Calculated properties

Task: estimate the ωB97X-D3(BJ) result for the reactant complex of the gas-phase protolysis Cu(Me-amd) + HI → CuI + HMe-amd (singlet; HMe-amd: N,N'-dimethylacetamidine, Me-amd: N,N'-dimethylacetamidinate).
Answer: Cu-N distance (bond that the reaction breaks) 1.96 Å, Cu-N Mayer bond order (bond that the reaction breaks) 1.07, H-I distance (bond that the reaction breaks) 1.86 Å, H-I Mayer bond order (bond that the reaction breaks) 0.40, Cu-I distance (bond that the reaction forms) 2.46 Å and Cu-I Mayer bond order (bond that the reaction forms) 0.78

Q: What does HSE06 ΔSCF on r2SCAN+rVV10 geometries give for a C atom (in C8H11O2Si; bonded to 3 H and O; one of 2 alike) of the adsorbed product of the step O-H* + SiPh(OMe)3 → O-SiPh(OMe)2* + MeOH on hydroxyl-terminated α-Al2O3(0001) at a bridging OH coverage of 15.3 nm⁻² (adsorbed at a surface density of 0.73 × 10¹⁴ per cm²) (remark: not checked against measurements; the product may have lower forms)?
A: The core-level C 1s binding-energy shift (relative to C bonded to 3 H and O in gaseous SiPh(OMe)3) is -0.97 eV.

Task: estimate the PBEsol result for the Σ75 (7-51)[11-2] symmetric tilt grain boundary in fcc Ag (remark: the same calculation in r2SCAN missed its lab check; a lower structure may exist).
Answer: grain boundary energy 0.488 J/m²

Q: What does ωB97M-V/C-PCM//B3LYP-D4 give for the aqueous cleavage of the Si-H bond of Si(SiH3)(CH3)(OH)-H (a cluster model of silicon with carbon) by OH⁻ (3 additional explicit water molecules, 1 M etchant, associative mechanism) (remark: this method missed its lab check)?
A: The Gibbs energy barrier at 25 °C (largest rise from the reactants or any minimum reached first) is 52.1 kJ/mol and the log10 of the Eyring rate per bond in s⁻¹ (25 °C, 1 mol/L of etchant) is 3.7.

Task: estimate the r2SCAN+rVV10 result for one scandium atom on free-standing graphene with a double vacancy whose 4 edge atoms are replaced by oxygen (adsorption geometry, 70-atom sheet under periodic boundary conditions).
Answer: work function (on the atom's side) 3.64 eV

Task: estimate the r2SCAN-D4//ωB97X-D3(BJ) result for the gas-phase dissociation Te(OH)(OiPr) → Te(OH) + OiPr (remark: not checked against measurements).
Answer: bond dissociation energy at 0 K 2.29 eV

Q: What does r2SCAN give for polar orthorhombic (Pca21) HfO2 with Al on 6.25% of the cation sites and Ta on 6.25% of the cation sites (stress-free, one quasi-random Hf28Al2Ta2O64 cell, single domain, axis 1 the long one and 3 along the polarization as counted from fluorite) (remark: not checked against measurements)?
A: The elastic constant C44 is 91 GPa, the elastic constant C55 is 74 GPa and the elastic constant C66 is 119 GPa.

Q: What does transition-state theory on optB88-vdW//r2SCAN+rVV10 (no better than guessing on published processes) give for the initial uptake of tetrakis(dimethylamido)molybdenum after the inhibitor acetic acid (100 Pa; a layer with a one-molecule gap in each cell wherever it stays) on bare W(110) versus amorphous Si3N4 with 4.3 NH2 and 4.3 NH per nm² (precursor partial pressure 10 Pa) (remark: r2SCAN+rVV10 missed its lab check on sticking probabilities; first steps on ideal surfaces, not a film's selectivity; one patch of a glass that a learned potential made; the reference surface relaxed to a lower form; the slab has a lower form; this approach missed its lab check on selectivity; uptake on Si3N4 may be too low; uptake on W(110) is rough)?
A: The log10 of the uptake rate on W(110) over that on Si3N4 (150 °C) is -12.2, the log10 of the uptake rate on W(110) over that on Si3N4 (250 °C) is -10.1 and the log10 of the uptake rate on W(110) over that on Si3N4 (350 °C) is -8.6.

Task: estimate the transition-state theory on rev-vdW-DF2//r2SCAN+rVV10 result for the reaction MoO2Cl2 → MoO2Cl* + Cl* at a full inhibitor layer of (dimethylamino)trimethylsilane (bound by SiMe3(NMe2) → SiC5H14N* + ½ H2; 1.8 per nm²) on bare platinum(111) (1.67 nm² supercell, gas pressure 10 Pa) (remark: not checked against measurements; with estimated vibrations).
Answer: log10 of the reverse rate constant in s⁻¹ (400 °C) 11.8 and log10 of the forward rate per site in s⁻¹, ignoring the reverse reaction (400 °C) 3.8

Task: estimate the rev-vdW-DF2 result for the reaction cyclo[C(CH(CH2)(CH3))CHCHC(CH3)CHCH]* → cyclo[C(C(CH2)(CH3))CHCHC(CH3)CHCH]* + H* on Ru(10-15) (remark: this method missed its lab check).
Answer: activation barrier from the adsorbed reactant 0.33 eV

Q: What does LAK give for LaPt4Ge12 (lanthanum platinum germanide) (#204) (relaxed using the r2SCAN functional)?
A: The product ρλ of resistivity and mean free path (constant mean free path) is 17.2 ×10⁻¹⁶ Ω m².

Task: estimate the PBEsol + transition-state theory with r2SCAN vibrations result for the Al vacancy on Al-terminated C2/m CuAl(110) (ideal cut, lowest-energy termination, cell with β = 125°) (remark: the same calculation in r2SCAN missed its lab check on pure metals' adatoms; a lower form of the defect may exist; this ideal face wouldn't be stable in equilibrium; the path runs obliquely to this direction).
Answer: log10 of the defect's own diffusion coefficient in cm²/s at 300 °C (along [1-10]) -7.3, log10 of the surface mass-transport diffusivity δD in cm³/s at 100 °C (along [1-10], stoichiometric crystal) -21.5, log10 of the surface mass-transport diffusivity δD in cm³/s at 300 °C (along [1-10], stoichiometric crystal) -17.2 and log10 of the surface mass-transport diffusivity δD in cm³/s at 400 °C (along [1-10], stoichiometric crystal) -16.1

Task: estimate the r2SCAN-D4//ωB97X-D3(BJ) result for the electron-attachment-induced cleavage of vapor-phase CuCl2 into neutral CuCl and the atomic chlorine anion (remark: not checked against measurements; the double hybrid and the other functionals disagree).
Answer: thermochemical threshold energy at 0 K -0.37 eV

Q: What does optB86b-vdW give for an anti-aligned HfSe2 bilayer in the AbC AcB registry (1 GPa out-of-plane compression, bottom-to-top site notation, anions capitalized) (remark: not checked against measurements)?
A: The valence band maximum relative to the vacuum above is -5.531 eV and the conduction band minimum relative to the vacuum above is -5.128 eV.

Q: What does r2SCAN + Landauer transport give for the fcc Ir(111) – a-TaN – fcc Ir(111) junction, a-TaN melt-quenched and about 5 Å thick (mean of 3 small samples, listed from the bottom up, close-packed rows parallel, the two leads twinned) (remark: this method missed its lab check on sharp joins of pure metals; a learned potential made the glass)?
A: The specific resistance is 4.58 fΩ m².

Task: estimate the B2GP-PLYP-D3(BJ)//ωB97X-D3(BJ) result for the gas-phase ion-pair formation e⁻ + Si(OMe)2(OiPr) → Si(OMe)(OiPr)⁺ + OCH3⁻ + e⁻ (remark: not checked against measurements).
Answer: thermochemical threshold energy at 0 K 9.58 eV

Task: estimate the r2SCAN+rVV10 result for trimethyl(pyrrolidino)silane adsorbed on α-cristobalite SiO2(101) with 2.4 OSiMe3 and 2.4 OH per nm² (molecular adsorption, coverage 0.61 nm⁻²) (remark: not checked against measurements; distant slab atoms move, so it may depend on the cell's size; one of several forms of this termination).
Answer: adsorption energy (negative if bound) -0.65 eV

Q: What does PBEsol at r2SCAN's lattice give for a defect pair of antisite arsenic on the gallium sublattice and beryllium at the gallium position in cubic gallium arsenide (charge -1, Cs symmetry, local vibrational mode: the highest of 3)?
A: The harmonic wavenumber (64-site cell, one k-point) is 475 cm-1.

Q: What does HSE06 give for an oxygen interstitial in baddeleyite (zirconia) (charge -1, spin 1/2, about C1 symmetry, nucleus: O with 3 Zr at 2.05 to 2.16 Å, 2.52 Å from the atom with the most spin) (remark: this charge is never the stable one; the sign means little, as η is near 1)?
A: The quadrupole coupling eQVzz/h of ¹⁷O is 0.91 MHz and the field-gradient asymmetry η is 1.

Task: estimate the r2SCAN+rVV10 result for the reaction SiF4(g) → SiF3* + F* (dissociative adsorption; SiF3 goes to the C atom and F to the Si atom) at an atom of a step's edge and a top atom bonded to it (bare C and bare Si) on 4H-polytype SiC, (0001) surface with bilayer steps, remaining dangling bonds terminated by H (lateral cell area of 2.62 nm²).
Answer: Si-C distance at the transition state (a bond that the reaction forms) 2.87 Å, F-Si distance at the transition state (a bond that the reaction forms) 2.10 Å, Si-F distance at the transition state (a bond that the reaction breaks) 1.64 Å and lower bound on the transition state's imaginary frequency 102 cm-1

Task: estimate the ωB97M-V/SMD//B3LYP-D4 result for aqueous-phase Si–N bond scission by HF + H3O⁺ in the SiCN model cluster Si(CH2SiH3)(OH)2-NHSiH3 (microsolvated by 3 additional H2O, c(preassociated etchant) = 1 mol/L, associative path) (remark: this method missed its lab check; ωB97M-V's Si-N barriers are far below those from measured etch rates).
Answer: Gibbs energy barrier at 25 °C (largest rise from the reactants or any minimum reached first) 23.2 kJ/mol and log10 of the Eyring rate per bond in s⁻¹ (25 °C, 1 mol/L of preassociated etchant) 8.7

Task: estimate the scalar-relativistic r2SCAN result for a neutral Si atom interacting with a neutral Hf atom in vacuum (lowest-energy state found, classical scattering from the repulsive branch, Si incident on Hf at rest, as a function of laboratory energy) (remark: not checked against measurements).
Answer: nuclear stopping cross section (at 116 eV) 107 eV Å², nuclear stopping cross section (at 347 eV) 195 eV Å², nuclear stopping cross section (at 1157 eV) 334 eV Å² and nuclear stopping cross section (at 3472 eV) 510 eV Å²

Q: What does a collision-limit estimate on ωB97M-V//PBE0-D3(BJ) with Lindemann falloff give for the gas-phase reaction WOCl → WO + Cl (remark: not checked against measurements; spin-orbit coupling is treated only roughly; a ground state's spin is unsure)?
A: The log10 of an upper bound on the rate constant in s⁻¹ (300 °C, in 100 Pa of N2) is -29.7.

Task: estimate the CCSD(T) with measured sublimation enthalpies result for the reaction MoHCp(CO)3(g) + 5 HCOOH(g) → Mo(s) + 13 CO(g) + 8 H2(g).
Answer: reaction enthalpy at 298 K 7.85 eV

Q: What does DD-PBE0 on HSE06 geometries give for silicon at the hafnium position in ferroelectric orthorhombic hafnium oxide (charge -1, spin 1/2, about C1 symmetry, nucleus: Si with 3 O at 1.68 to 1.71 Å, part of the defect and with the most spin) (remark: the electron may be partly the host's own; the isotropic part lacks core polarization)?
A: The isotropic ²⁹Si hyperfine coupling a is -1769 MHz and the axial ²⁹Si hyperfine coupling b (A∥ = a + 2b) is -57.6 MHz.

Task: estimate the LC-ωPBE-D3(BJ)/SMD//B3LYP-D4 result for the aqueous oxidation of the Si-H bond of Si(OSiH3)3-H (a cluster model of silicon's native oxide) by H2O2 with H3O⁺ (3 further explicit waters, etchant at 1 mol/L, its parts already together, a second alternative to the lowest path found, multistep oxidation) (remark: this method missed its lab check).
Answer: Gibbs energy barrier at 25 °C (largest rise from the reactants or any minimum reached first) 155.3 kJ/mol

Q: What does rev-vdW-DF2 give for the reaction AlCl3* → AlCl2* + Cl* on Al-terminated θ-CuAl2(001) precovered with 15.7 Al per nm² (1.46 nm² cell) (remark: this method missed its lab check on clean surfaces' barriers)?
A: The activation barrier from the adsorbed reactant is 0.22 eV, the energy of the transition state relative to the gas-phase reactant is -1.43 eV and the energy of the transition state less that on the clean surface, both relative to the gas is 0.12 eV.

Task: estimate the PBE0-D3(BJ)//ωB97X-D3(BJ) result for the gas-phase dissociative ionization e⁻ + RhCp(CO)2 → Rh(CO)2 + Cp⁺ + 2 e⁻ (remark: not checked against measurements).
Answer: thermochemical threshold energy at 0 K 11.93 eV

Q: What does ωB97M-V//r2SCAN+rVV10 give for the reaction NH2* + OctPO3H2 → C8H18O3P* + NH3 (OctPO3H2 = octylphosphonic acid) on amorphous Si3N4 surface with 4.3 NH2 nm⁻² and 4.3 NH nm⁻² (slab cell with a surface area of 2.33 nm²) (remark: not checked against measurements; its edge-sharing tetrahedra may be unusually reactive; one patch of a glass that a learned potential made; other bonds change too; the slab has a lower form)?
A: The reaction energy (from the separated reactants to the adsorbed products) is -2.18 eV, the reaction energy (from the separated reactants to the separated products) is -1.42 eV and the desorption energy of the gaseous product is 0.75 eV.

Q: What does HSE06 on r2SCAN geometries give for an In atom (with a share of the trapped electrons; neighbours O at 2.12, 2.12, 2.16 and 2.50 Å; nearest metal Zn at 2.69 Å; 1.7 Å from the defect) at an O vacancy holding one H (charge -1; as H on metal; the missing O was bonded to 2 In and 2 Zn; nearest metals In at 1.7 Å, Zn at 1.8 Å, In at 2.1 Å, Zn at 2.3 Å and Ga at 3.4 Å) in low-density amorphous InGaZnO4 (5.24 g/cm³) (remark: such values missed their lab check, which had only other elements; a learned potential made the glass; it may ionize in a larger cell; metals trap two of the electrons, and in HSE06 such forms are almost never as stable as charge +1)?
A: The quadrupole coupling C_Q of ¹¹⁵In is -334 MHz and the field-gradient asymmetry η is 0.53.

Q: What does harmonic transition-state theory on rev-vdW-DF2 give for the reaction Al(hfac)(CH3)* → Al(hfac)* + CH3* on Rh(111) (hfac: hexafluoroacetylacetonate) (remark: this method missed its lab check on barriers)?
A: The log10 of the forward rate constant in s⁻¹ (200 °C) is 5.1, the log10 of the forward rate constant in s⁻¹ (300 °C) is 6.3, the log10 of the forward rate constant in s⁻¹ (400 °C) is 7.2 and the log10 of the backward rate constant in s⁻¹ (300 °C, per site at unit coverages) is 10.6.

Task: estimate the RPBE at r2SCAN's lattice result for a defect pair of copper at the zinc position and a hydrogen interstitial defect in B4 zinc oxide (defect charge 0, Cs point symmetry).
Answer: bond length H-O (at the defect) 0.991 Å and distance H···O (to the nearest acceptor that the defect's H faces) 2.245 Å